First-principles data

1. R-3c Al2O3(0001) with a P6_3/mmc WS2(0001) overlayer: r2SCAN+rVV10 work of separation 0.46 J/m², shortest distance across 2.84 Å, interface dipole -0.60 eV
2. Zr-terminated SrZrO3(101) with an In(101) overlayer: r2SCAN+rVV10 (remark: this method failed a lab check: a work of adhesion's change between two substrates) work of separation 0.70 J/m², work of adhesion (at most twice the metal's surface energy) 0.70 J/m²
3. La2SiO5(100) with a Bi(0001) overlayer: r2SCAN+rVV10 (remark: this method failed a lab check: a work of adhesion's change between two substrates) work of separation 0.43 J/m², work of adhesion (at most twice the metal's surface energy) 0.43 J/m², contact angle 68 degrees
4. I4/mcm BaTe2(112) on Pna21 MgGeN2(100): r2SCAN+rVV10 work of separation 1.12 J/m², shortest distance across 2.62 Å, interface dipole -0.64 eV
5. I-42d ZnSiAs2(110) with a P-4m2 AlInP2(100) [zincblende (110)] overlayer: r2SCAN+rVV10 work of separation 1.99 J/m², shortest distance across 2.27 Å, interface dipole -0.05 eV
6. P4/mmm BaNb7O9(001) with a P6_3/mmc Ru(10-10) overlayer: r2SCAN+rVV10 work of separation 2.50 J/m², shortest distance across 2.20 Å, contact potential 1.75 eV
7. Pbca PdSe2(001) with a F-43m GaSb(110) overlayer: r2SCAN+rVV10 work of separation 0.26 J/m², shortest distance across 2.93 Å, interface dipole -0.32 eV
8. P6_3/mmc MoSe2(0001) with a R-3 CaPtF6(01-12) overlayer: r2SCAN+rVV10 work of separation 0.27 J/m², shortest distance across 3.00 Å, interface dipole 0.24 eV
9. Hf-terminated SrHfO3(101) with a CoAl(110) overlayer: r2SCAN+rVV10 (remark: this method failed a lab check: a work of adhesion's change between two substrates) work of separation 1.79 J/m², work of adhesion (at most twice the metal's surface energy) 1.79 J/m², contact angle 109 degrees
10. Pm-3m FeCo(110) on Cmcm FeAl6(001): r2SCAN+rVV10 work of separation 4.03 J/m², shortest distance across 2.39 Å, contact potential 0.69 eV
11. I-42d ZnSnSb2(101) with an I-42d CuGaS2(101) overlayer: r2SCAN+rVV10 work of separation 0.77 J/m², shortest distance across 2.36 Å, interface dipole 0.14 eV
12. P4_2/mnm TiO2(100) with an I4/mcm Mo5Si3(110) overlayer: r2SCAN+rVV10 (remark: this method failed a lab check: work of separation) work of separation 1.50 J/m²
13. Pm-3m Mg3NF3(100) with a P4_2/mnm TiO2(100) overlayer: r2SCAN+rVV10 work of separation 1.04 J/m², shortest distance across 1.92 Å, interface dipole 1.84 eV
14. Fm-3m TiC(100) with an I4/mmm TiH2(112) overlayer: r2SCAN+rVV10 work of separation 2.98 J/m², shortest distance across 2.05 Å, contact potential -1.20 eV
15. I4/mmm Th2N2Te(101) on I41/amd ZrSiO4(100): r2SCAN+rVV10 work of separation 0.89 J/m², shortest distance across 1.99 Å, interface dipole -1.95 eV
16. P63/mmc Er(10-11) on Ibam Ba2ZnAs2(010): r2SCAN+rVV10 (remark: this method failed a lab check: work of separation) work of separation 1.10 J/m²
17. Ta2Si(112) with an Al3Sc(111) overlayer: r2SCAN+rVV10 work of separation 3.18 J/m², work of adhesion (at most twice the metal's surface energy) 3.00 J/m², contact angle 0 degrees, spacing 2.05 Å
18. I4/mmm Bi2O2Se(112) with a P6/mmm ThIr5(10-10) overlayer: r2SCAN+rVV10 (remark: this method failed a lab check: work of separation) work of separation 2.26 J/m²
19. I-42m Cu2CdGeTe4(001) with a P6_3/mmc Ti3SiC2(10-12) overlayer: r2SCAN+rVV10 (remark: this method failed a lab check: work of separation) work of separation 1.35 J/m²
20. bilayer VPS4: r2SCAN+rVV10 (remark: this method failed a lab check: work of separation) work of separation 0.25 J/m²
21. Pnma Ca2GeO4(100) on I4/mmm Bi2O2Se(112): r2SCAN+rVV10 work of separation 1.26 J/m², shortest distance across 2.29 Å, interface dipole -1.60 eV
22. P-62m NaO(10-10) on F-43m GaSb(110): r2SCAN+rVV10 work of separation 1.28 J/m², shortest distance across 1.95 Å, interface dipole -2.99 eV
23. P4_2/nmc HfO2(101) with a Pbcn Mo2C(101) overlayer: r2SCAN+rVV10 (remark: this method failed a lab check: work of separation) work of separation 1.88 J/m²
24. P6_3mc CdSe(11-20) with a Pnma MoO3(100) overlayer: r2SCAN+rVV10 work of separation 0.22 J/m², shortest distance across 2.82 Å, interface dipole 0.90 eV